{"formula": "orthorhombic Al₂SiO₅", "sg": "Pnnm, no. 58", "case": "substitutional tellurium impurity at the silicon site (Te_{Si}), 1 in 4", "xc": "r²SCAN+D4", "substitution energy [eV]": 8.3}
{"formula": "L12 VPd₃", "case": "substitutional cadmium impurity at the vanadium site (Cd_{V}), 1 in 8", "xc": "PBEsol+DMFT", "largest lasting moment of a d shell in the paramagnet [μB]": 1.732, "largest instantaneous moment of a d shell [μB]": 2.447}
{"formula": "rhombohedral Li₂CaPbCl₆", "sg": "R3, no. 146", "case": "substitutional magnesium impurity at the lithium site (Mg_{Li}) (site 2 of 2), 1 in 8", "xc": "r2SCAN", "lattice constant a [Å]": 6.817, "lattice constant c [Å]": 18.14, "mean distance from the doped site to its 6 nearest neighbours [Å]": 2.518, "change in volume per atom [%]": 0.841}
{"formula": "RhIn2", "sg": "Fm-3m", "case": "(110) surface, 11.1 Å film", "xc": "r2SCAN", "mean distance to the nearest neighbour [Å]": 2.698, "distance between the film's outermost nuclei [Å]": 8.939, "shortest distance between two atoms [Å]": 2.666}
{"formula": "KIrS2", "sg": "R3m", "case": "(11-20) surface, 16.6 Å film", "xc": "optB86b-vdW", "ionization energy [eV]": 3.5}
{"formula": "orthorhombic BaPdZn₂", "sg": "Cmcm, no. 63", "xc": "PBEsol", "remark": "without LO-TO splitting", "top optical phonon [cm-1]": 194}
{"formula": "cubic Ti₆In₂Se", "sg": "Fm3̄m, no. 225", "xc": "HSE06", "energy of formation [eV/atom]": -0.4}
{"formula": "tetragonal ordered Ta₀.₅Nb₀.₅C", "sg": "P4/mmm, no. 123", "xc": "r2SCAN", "density of states within about 0.4 eV of the Fermi level [states/eV per atom]": 0.333, "energy of mixing from NbC and TaC in the Fm-3m structure [meV/atom]": 2.026}
{"formula": "cubic Pd₂AuBi", "sg": "Fm3̄m, no. 225", "xc": "r²SCAN+SOC", "volume [Å³/atom]": 18}
{"formula": "trigonal Ga₃Al₅N₇P", "sg": "P3m1, no. 156", "case": "substitutional silicon impurity at the aluminum site (Si_{Al}) (site 2 of 5), 1 in 15", "xc": "PBEsol+SOC", "remark": "doubtful", "net spin moment of the cell [μB]": 0.442, "largest spin moment on one atom [μB]": 0.018}
{"formula": "triclinic Sc₅CNCl₇", "sg": "P1, no. 1", "case": "close pair", "xc": "r2SCAN", "density of states within about 0.4 eV of the Fermi level [states/eV per atom]": 0.228}
{"formula": "trigonal CdHgZn₄S₆", "sg": "P3m1, no. 156", "case": "neutral hydrogen interstitial defect (Hᵢ), 36-atom cell, from the pure elements", "xc": "MACE-MPA-0+D3(BJ) (machine-learned potential)", "defect formation energy [eV]": 0.9}
{"formula": "hexagonal ScCuIn (101̄0)", "sg": "P6̄2m, no. 189", "case": "12.7 Å film", "xc": "vdW-DF2", "work function [eV]": 4.0}
{"formula": "SnTeS4", "sg": "Pmn21", "case": "sheet, 3 layers", "xc": "PBEsol+D3(BJ)", "ionization energy [eV]": 5.9}
{"formula": "rhombohedral V₅Al₂C₃", "sg": "R3̄m, no. 166", "case": "neutral carbon interstitial (Cᵢ), 40-atom cell, from the pure elements", "xc": "HSE06", "remark": "doubtful: it includes the strain energy of another functional's geometry", "defect formation energy [eV]": 2.0}
{"formula": "Pt₃Ag₂", "case": "(0001)-oriented film, about 12 Å thick, with Ru for the outermost Pt", "xc": "HSE06", "density of states within about 0.2 eV of the Fermi level [states/eV per atom]": 0.536, "spin polarisation near the Fermi level [%]": -37.67, "largest spin moment on one atom [μB]": 1.885}